Calculated properties

RbIn4I5, (100) film, about 11 Å thick ({310} on the underlying cubic axes) by GGA-PBEsol -> E_vac − E_VBM 4.64 eV